NbS4Sn (P-3m1, no. 164), Al on the Sn site, 1 in 4 by r²SCAN+D3(BJ) => unit-cell edge length a 3.491 Å, cell length c 11.49 Å, avg. dopant–NN distance (6 neighbors) 2.415 Å, ΔV/V (per-atom volumes) -4.029 %
Sn2Ge3Si3 (Cm) by DFT (PBEsol) => unit-cell edge length a 15.22 Å, cell length b 4.080 Å, cell length c 7.089 Å, β (conventional cell) 117.6 deg
ordered Sn0.2Si0.3Ge0.5 (I-4m2, no. 119), B on the Si site (site 2 of 2), 1 in 9 by DFT (PBEsol) => unit-cell edge length a 4.014 Å, cell length c 29.00 Å, avg. dopant–NN distance (4 neighbors) 2.142 Å, ΔV/V (per-atom volumes) -2.774 %
GaLiS2 (P-3m1, no. 164), P on the S site, 1 in 18 by DFT (PBEsol) => unit-cell edge length a 3.507 Å, cell length c 6.074 Å, avg. dopant–NN distance (6 neighbors) 2.536 Å, ΔV/V (per-atom volumes) 0.386 %
ordered Hf0.5Ti0.5Si2 (F222, no. 22) by DFT (PBEsol) => unit-cell edge length a 4.891 Å, cell length b 8.376 Å, cell length c 8.683 Å, ρ 6.325 g/cm^3, average nearest-neighbor distance 2.574 Å, minimum interatomic distance 2.559 Å
Ni4TbY (F-43m, no. 216) by DFT (PBEsol) => unit-cell edge length a 7.050 Å
ordered W0.75Mo0.25N (P-6m2, no. 187), F on the N site (next to 6 W), 1 in 12 by r2SCAN meta-GGA => unit-cell edge length a 5.737 Å, cell length c 2.940 Å, avg. dopant–NN distance (6 neighbors) 2.386 Å, ΔV/V (per-atom volumes) 2.390 %
rock-salt ScN (Fm-3m), S substituting for N, 1 in 16 by DFT (PBEsol) => unit-cell edge length a 4.510 Å, avg. dopant–NN distance (6 neighbors) 2.398 Å, ΔV/V (per-atom volumes) 3.062 %